Computed values

## Li2Mg (Cmcm)
rSCAN results
near-Fermi-level density of states (DOS, window half-width ≈ 0.4 eV): 0.461 states/eV per atom

## WVS2Se2 (P3m1)
DFT-PBEsol results
near-Fermi-level density of states (DOS, window half-width ≈ 0.4 eV): 0.319 states/eV per atom
spin polarization near the Fermi level: -14.98 %
largest atomic spin magnetic moment: 0.680 μB

## SnPtTe4 (P2/m)
DFT (LDA) results
near-Fermi-level density of states (DOS, window half-width ≈ 0.4 eV): 0.401 states/eV per atom

## Co2Pd (P-3m1)
DFT-PBE results
near-Fermi-level density of states (DOS, window half-width ≈ 0.4 eV): 1.052 states/eV per atom
spin polarization near the Fermi level: -64.56 %
largest atomic spin magnetic moment: 1.803 μB

## AgPd6AuSn4 (P-3m1), neutral Sn vacancy (next to 3 Au and 8 Pd), 36-atom cell
DFT-PBE results
near-Fermi-level density of states (DOS, window half-width ≈ 0.4 eV): 0.433 states/eV per atom

## SrCa2Cu3O6 (P2/m)
PBE+D3 results
near-Fermi-level density of states (DOS, window half-width ≈ 0.4 eV): 0.190 states/eV per atom

## WTa3O8 (Cmmm)
DFT-PBE results
near-Fermi-level density of states (DOS, window half-width ≈ 0.4 eV): 0.444 states/eV per atom

## TaWN2 (Pmm2), neutral hydrogen in an interstitial position (H_i), simulation box of 32 atoms
r2SCAN+rVV10 results
near-Fermi-level density of states (DOS, window half-width ≈ 0.4 eV): 0.378 states/eV per atom

## NbMoSe4 (Pmma), selenium-site sulfur (SSe) (next to 1 Mo and 2 Nb), 1 out of 16
PBE+D3(BJ) results
near-Fermi-level density of states (DOS, window half-width ≈ 0.4 eV): 0.480 states/eV per atom

## PbSi5 (P3m1), lead-site aluminum (AlPb), 1 out of 4
DFT (LDA) results
near-Fermi-level density of states (DOS, window half-width ≈ 0.4 eV): 0.118 states/eV per atom

## MgGeNSb (P3m1), neutral germanium vacancy (VGe), simulation box of 36 atoms
DFT-PBEsol results
remark: doubtful
near-Fermi-level density of states (DOS, window half-width ≈ 0.4 eV): 0.206 states/eV per atom

## TiMoN2 (P3m1)
DFT-r2SCAN results
near-Fermi-level density of states (DOS, window half-width ≈ 0.4 eV): 0.414 states/eV per atom
spin polarization near the Fermi level: -8.60 %
largest atomic spin magnetic moment: 0.485 μB

## Ti4NbN5 (R-3m)
DFT-PBEsol results
near-Fermi-level density of states (DOS, window half-width ≈ 0.4 eV): 0.436 states/eV per atom

## Si4GeC3 (P-43m)
DFT (LDA) results
remark: doubtful
near-Fermi-level density of states (DOS, window half-width ≈ 0.4 eV): 0.108 states/eV per atom

## MoGeSi (I4mm), neutral antisite silicon on the molybdenum sublattice (SiMo), simulation box of 27 atoms
DFT-PBEsol results
near-Fermi-level density of states (DOS, window half-width ≈ 0.4 eV): 0.295 states/eV per atom

## Mo6GaAl (Pm-3), gallium-site zinc (ZnGa), 1 out of 4
DFT-PBE results
near-Fermi-level density of states (DOS, window half-width ≈ 0.4 eV): 0.429 states/eV per atom

## NbWSe2Te2 (P-6m2)
r2SCAN+rVV10 results
remark: doubtful
near-Fermi-level density of states (DOS, window half-width ≈ 0.4 eV): 0.477 states/eV per atom

## Sr2Pd2In (C2/c), indium-site lead (PbIn), 25% Pb doping
DFT-PBE results
near-Fermi-level density of states (DOS, window half-width ≈ 0.4 eV): 0.479 states/eV per atom

## PtPdSi2 (P2_1/m)
DFT-PBE results
near-Fermi-level density of states (DOS, window half-width ≈ 0.4 eV): 0.262 states/eV per atom

## fluorite-type cobalt disilicide
DFT-r2SCAN results
near-Fermi-level density of states (DOS, window half-width ≈ 0.4 eV): 0.330 states/eV per atom

## WMoN2 (P3m1), neutral carbon in an interstitial position (C_i), simulation box of 32 atoms
DFT-r2SCAN results
near-Fermi-level density of states (DOS, window half-width ≈ 0.4 eV): 0.338 states/eV per atom

## WC-type niobium nitride, nitrogen-site chlorine (ClN), 1 out of 18
rVV10 results
near-Fermi-level density of states (DOS, window half-width ≈ 0.4 eV): 0.139 states/eV per atom

## Ti3VO8 (Cmmm), Bi substituting for Ti (site 1 of 2), 1 in 6
vdW-DF-cx results
remark: doubtful
near-Fermi-level density of states (DOS, window half-width ≈ 0.4 eV): 0.167 states/eV per atom
spin polarization near the Fermi level: 47.91 %

## Co2AlFe (P4/mmm)
DFT-r2SCAN results
remark: doubtful: the average over energy may be far from the value at the Fermi level itself, and can even change the other way
near-Fermi-level density of states (DOS, window half-width ≈ 0.4 eV): 0.326 states/eV per atom
spin polarization near the Fermi level: 15.18 %